r2SCAN meta-GGA run on PbPt2Y in P63/mmc, hexagonal finished: net magnetic moment μ = 0.00 Bohr magnetons per atom
r2SCAN+rVV10 run on NiSO4 (nickel sulfate) in Cmcm, orthorhombic finished: net magnetic moment μ = 0.00 Bohr magnetons per atom
r2SCAN+rVV10 run on orthorhombic distrontium silicide finished: net magnetic moment μ = 0.00 Bohr magnetons per atom
r2SCAN meta-GGA run on Be2Co2Sm in I4/mmm, tetragonal (remark: 4f moments left out) finished: net magnetic moment μ = 0.00 Bohr magnetons per atom
DFT (PBEsol) run on 2H-niobium disulfide finished: net magnetic moment μ = 0.00 Bohr magnetons per atom
r2SCAN meta-GGA run on YSe (yttrium monoselenide) in P63/mmc, hexagonal finished: net magnetic moment μ = 0.00 Bohr magnetons per atom
r2SCAN+rVV10 run on copper(I) bromide-IV finished: net magnetic moment μ = 0.00 Bohr magnetons per atom
r2SCAN+rVV10 run on antiperovskite PbCa3O in Pm-3m, cubic finished: net magnetic moment μ = 0.00 Bohr magnetons per atom
r2SCAN meta-GGA run on LiReGa2 in I4/mmm finished: net magnetic moment μ = 0.00 Bohr magnetons per atom
r2SCAN meta-GGA run on Cd2Sr in P63/mmc, hexagonal finished: net magnetic moment μ = 0.00 Bohr magnetons per atom
HSE06 hybrid DFT run on MgSnO3 in R3c finished: net magnetic moment μ = 0.00 Bohr magnetons per atom
DFT (PBEsol) run on SnSm3C in Pm-3m, cubic (remark: 4f moments left out) finished: net magnetic moment μ = 0.00 Bohr magnetons per atom
DFT (PBE) run on AlZn2Li in Fm-3m, cubic finished: net magnetic moment μ = 0.00 Bohr magnetons per atom
r2SCAN meta-GGA run on CsAsF4 (cesium tetrafluoroarsenate(III)) in Cc, monoclinic finished: net magnetic moment μ = 0.00 Bohr magnetons per atom
r2SCAN+D4 run on ScSI in Pmmn finished: net magnetic moment μ = 0.00 Bohr magnetons per atom
r2SCAN+rVV10 run on RbSeCN in Cm finished: net magnetic moment μ = 0.00 Bohr magnetons per atom